DFT results

Au8 Cu3 Zn2 (space group Cmmm); r2SCAN; imaginary part of the dielectric constant due to interband transitions at 0.5 eV 88; imaginary part of the dielectric constant due to interband transitions at 0.75 eV 51; imaginary part of the dielectric constant due to interband transitions at 1 eV 34; imaginary part of the dielectric constant due to interband transitions at 1.25 eV 29; imaginary part of the dielectric constant due to interband transitions at 1.5 eV 17; imaginary part of the dielectric constant due to interband transitions at 2 eV 7.9
Cs1 F6 V1 (space group R-3m); r2SCAN + SOC; SOC-induced valence-band spin splitting 0.00 meV; spin-splitting parameter α of the valence band 0.00 eV Å; spin-splitting energy ΔE (CB) 0.00 meV; CB spin-splitting coefficient α 0.00 eV Å
Al2 C2 Cr3 Ti1 (space group P3m1); r2SCAN; Bader partial charge averaged over Ti sites 1.36 e; Bader partial charge averaged over Cr sites 0.62 e; Bader partial charge averaged over Al sites 0.03 e; Bader partial charge averaged over C sites -1.64 e
Na3 Np1 Sb2 Se6 (space group C2/m); r2SCAN+rVV10; E_f -1.06 eV per atom
Fe1 Ta1 Zr1 (space group Amm2); r2SCAN; average atomic basin volume of zirconium from Bader analysis 15.4 Å³; average atomic basin volume of tantalum from Bader analysis 20.1 Å³; average atomic basin volume of iron from Bader analysis 16.9 Å³
Al2 Ge3 Sr3 (space group Cmcm); r2SCAN; Bader partial charge averaged over Sr sites 1.32 e; Bader partial charge averaged over Al sites 1.24 e; Bader partial charge averaged over Ge sites -2.14 e
Ca2LaNi3Pt6 (space group R-3m); r2SCAN; density of states at the Fermi level with spin-orbit coupling 0.62 per eV per atom; SOC-corrected cohesive energy 5.15 eV per atom
Co1 Pt1 Zr2 (space group Pmc2_1); r2SCAN; elastic stiffness C11 213 GPa; elastic stiffness C12 145 GPa; elastic stiffness C13 122 GPa; elastic stiffness C22 210 GPa; elastic stiffness C23 134 GPa; elastic stiffness C33 162 GPa
Sr3Mo2O7 (space group Immm); r2SCAN+U; Mo-site Vzz 2.62 ×10²¹ V/m²; η of the EFG at Mo 0.75; size of the Mo NMR quadrupolar coupling CQ 1.39 MHz; highest pure quadrupole resonance frequency of molybdenum 0.384 MHz
Ca1 Hf2 O8 Te1 (space group Cmmm); r2SCAN; elastic stiffness C44 63.7 GPa; elastic stiffness C55 99.3 GPa; elastic stiffness C66 42.9 GPa
Ge1 K1 Na1 O3 (space group Pna2_1); r2SCAN; density of states effective mass for electrons 0.44 m_e; NC (300 K) 7.4e+18 cm⁻³; E_CB2 − E_CB1 1.16 eV; effective mass (holes) 6.3 m_e; density of states effective mass of holes 12 m_e; VB effective density of states at room temperature 1e+21 cm⁻³
La3 Pt2 Ru1 Sn3 (space group P-62m); r2SCAN; La 5d partial density of states at the Fermi level per eV per La atom 0.60; La 4f partial density of states at the Fermi level per eV per La atom 0.086; Ru 4d partial density of states at the Fermi level per eV per Ru atom 0.82; Pt 5d partial density of states at the Fermi level per eV per Pt atom 0.16; Sn 5s partial density of states at the Fermi level per eV per Sn atom 0.019; Sn 5p partial density of states at the Fermi level per eV per Sn atom 0.54
Ba2 N1 O3 P1 (space group Pnma); r2SCAN; G 40.6 GPa; Young's modulus 104 GPa; Poisson's ratio (μ) 0.28; ρ_calc 5.44 g/cc; hydrostatic bulk modulus 79.3 GPa; AU 0.11
Ba1 In1 Nb1 O5 (space group C2/c); r2SCAN; number of 5p electrons per barium atom in filled states 5.9; mean energy of the filled barium 5p states measured from the valence band edge -10.25 eV; number of 5s electrons per indium atom in filled states 0.5; mean energy of the filled indium 5s states measured from the valence band edge -4.85 eV; number of 5p electrons per indium atom in filled states 0.8; mean energy of the filled indium 5p states measured from the valence band edge -2.87 eV
Au1 Cd1 Ce1 (space group P-62m); r2SCAN; maximum ρλ over the transport axes 21.5 ×10⁻¹⁶ Ω m²; transport spin polarization -12 %
In1 Mn1 Nb2 (space group P4/mmm); r2SCAN; cell volume per atom 18.0 Å^3/atom
Co8 Y3 Zn1 (space group R3m); r2SCAN; saturation magnetic polarisation Js 0.67 T; spin polarization ratio at the Fermi level -53 %
Na2Cu2ZrSe4 (space group C2/m); r2SCAN; dNN(Cu–Se) 2.41 Å; dNN(Zr–Se) 2.72 Å; dNN(Na–Se) 2.97 Å
F2 H4 N2 Si1 (space group C2/m); r2SCAN+rVV10; Si-site Vzz 2.03 ×10²¹ V/m²; η of the EFG at Si 0.08; N-site Vzz -4.07 ×10²¹ V/m²; η of the EFG at N 0.68; size of the N NMR quadrupolar coupling CQ 2.01 MHz; highest pure quadrupole resonance frequency of nitrogen 1.85 MHz
EuPdGe3 (space group I4mm); r2SCAN; E_f -0.60 eV per atom
Ba6 N1 S1 Sn2 (space group Fm-3m); r2SCAN+rVV10; cell volume per atom 37.6 Å^3/atom
C12H12CdI2N2 (space group C2/c); r2SCAN+rVV10; average atomic basin volume of nitrogen from Bader analysis 12.8 Å³; average atomic basin volume of hydrogen from Bader analysis 6.0 Å³; average atomic basin volume of cadmium from Bader analysis 18.2 Å³; average atomic basin volume of carbon from Bader analysis 10.2 Å³; average atomic basin volume of iodine from Bader analysis 50.8 Å³
Ga1 Ru2 Zr1 (space group Fm-3m); r2SCAN; elastic stiffness C11 304 GPa; elastic stiffness C12 155 GPa; elastic stiffness C44 81.4 GPa
Ca1 Ga3 Y1 (space group Cmcm); r2SCAN; L* 74; a* value 1; b* value 9; C*ab 9